Simulation summary

| Compound | System | Functional | Remark | Result |
|---|---|---|---|---|
| α-cristobalite SiO2(101) with 2.4 OSiMe3 and 2.4 OH per nm² | C atom (in C10H10Ni; bonded to H and 2 C, and to C of the surface) of reacted NiCp2 (turned into C11H13Ni (with CH3 from the slab, on Si)), coverage 0.61 per nm² | r²SCAN+rVV10 | one of several forms of this termination; other products may be lower | C-H bond distance 1.10 Å; shortest C–C bond length 1.52 Å; upper end of the C–C bond-length range 1.56 Å; bond length from adsorbate C to surface C 1.53 Å; z − z(top heavy atom of the adsorbate-free surface) 1.3 Å |
| hydroxylated hexagonal La2O3(0001) surface at a coverage of 10.0 OH nm⁻² | C atom (bonded to H, N and C; one of 2 alike) of intact adsorbed pyridine, surface concentration Γ = 0.83 nm⁻² | r²SCAN+rVV10 | one of several forms of this termination; the surface is metastable, as it has a lower form | C-H bond distance 1.09 Å; C-N bond distance 1.34 Å; C–C bond length 1.39 Å; z − z(top heavy atom of the adsorbate-free surface) 1.4 Å |
| a-Al2O3 functionalized with OH at 7.2 groups/nm² | C atom (bonded to 2 H, C and S) of intact adsorbed HexSH, surface concentration Γ = 0.45 nm⁻² | r²SCAN+rVV10 | one small patch, and a learned potential made the glass; the surface is metastable, as it has a lower form | C-H bond distance 1.09 Å; C–C bond length 1.52 Å; C-S bond distance 1.82 Å; z − z(top heavy atom of the adsorbate-free surface) 1.2 Å |
| AlN(0001) slab with three F adatoms per four first-layer Al atoms | C atom (bonded to 3 H and C) of intact adsorbed EtOH, surface concentration Γ = 1.00 nm⁻² | r²SCAN+rVV10 | the slab has an unscreened polarization field; a bond of the surface opens | C-H bond distance 1.09 Å; C–C bond length 1.50 Å; z − z(top heavy atom of the adsorbate-free surface) 2.3 Å |